First-principles data

| crystal | space group | system | method | remark | result |
|---|---|---|---|---|---|
| lead zirconium vanadium oxide (Pb$_{8}$Zr$_{7}$VO$_{24}$) | Pm$\bar{3}$m | - | r²SCANh | the magnetic order is undecided | largest atomic moment 0.80 μB; magnetisation 0.02 T; lead of parallel spins over the best other order -1 meV per magnetic atom |
| WC-type zirconium monosulfide | - | (10$\bar{1}$0) slab | r²SCAN | - | surface energy 1.63 J/m2 |
| Ba$_{3}$F$_{2}$In$_{2}$O$_{5}$ | I4/mmm | - | r²SCAN | - | magnetic moment 0.00 μB/atom |
| intermetallic LaIr$_{2}$In$_{2}$ | P4/nmm | - | r²SCAN | - | volume 22.2 Å³/atom |